{"compound": "hydroxylated monoclinic ZrO2(001), with 7.5 bridging OH per nm²", "system": "surface Zr atom (bonded to 6 O, and to O of the adsorbate; 1.1 Å below the adsorbate-free surface's top heavy atom) beside the adsorbed product of the step O-HfCl3* + H2O → O-HfCl2(OH)* + HCl (earlier: HfCl4 binds at O-H and loses Cl as HCl), coverage 0.93 per nm²", "method": "r2SCAN ΔSCF on r2SCAN+rVV10 geometries", "remark": "its lab check passed, but had no case like this; its calibration, in a metal, may not carry over; the product may have lower forms; less sure for a transition metal in a compound", "E_B(Zr 3d5/2) (adsorbate-free surface E_vac = 0, calibrated to one experimental line) [eV]": 186.86}